pseudomorphic Al film on Zn(0001), 3 monolayers by r2SCAN+rVV10 → work function Φ 3.99 eV, shortest distance between the first layer and substrate Zn atoms 2.86 Å, magnitude of the Hirshfeld spin population N↑ − N↓ per atom in the top layer 0.00 μ_B
V_O near the Al2O3/Ge(001) interface, 0.4 Å into the amorphous Al2O3 from interface 1, the upper (001) face of Ge against Al2O3, total charge 0, reaction: among the atoms of the O vacancy + H2, a step that breaks Ge-H, Ge-H and Al-O and forms Ge-H, Ge-H, Ge-O, O-Al, Al-O and Al-H by r2SCAN+rVV10 (remark: one path at one site in one model; a more direct path may be much lower; not checked against measurements) → barrier for the forward reaction 1.13 eV, reverse barrier 0.72 eV
wurtzite Al0.83Sc0.17N containing 16.7 at.% lanthanum relative to total cations, stress-free, Al32Sc8La8N48 SQS supercell, one configuration by PBEsol (remark: not checked against measurements) → lattice parameter a 3.332 Å, unit-cell parameter c 5.178 Å
CH3CH* dissociation to CH2CH* + H* at the (111) surface of platinum by harmonic transition-state theory on r2SCAN+rVV10//rev-vdW-DF2 (remark: the same calculation in rev-vdW-DF2 missed its lab check on barriers) → base-10 logarithm of the forward reaction rate constant in s⁻¹ at 200 °C 8.6, base-10 logarithm of the forward reaction rate constant in s⁻¹ at 300 °C 9.3, base-10 logarithm of the forward reaction rate constant in s⁻¹ at 400 °C 9.8, log10 of the reverse rate constant in s⁻¹ at 300 °C, per site at unit coverages 5.5